First-principles data

We ran optB88-vdW on rev-vdW-DF2 geometries on an ordered monolayer of the thiol C11H22S (R-SH → RS* + ½ H2, R = undec-10-enyl) on clean Ta(110) (remark: this kind of calculation missed its lab check) and found that its most stable coverage by energy per molecule (among 3.72, 4.35 and 5.21) is 3.72 molecules/nm². When an ordered monolayer of the amine C18H39N (R-NH2 → RNH2*, R = octadecyl) on bare w-ZnO(10-10) is calculated with optB88-vdW on rev-vdW-DF2 geometries (remark: this kind of calculation missed its lab check), the most stable coverage by energy per molecule (among 2.98, 3.98 and 4.47) is 2.98 molecules/nm².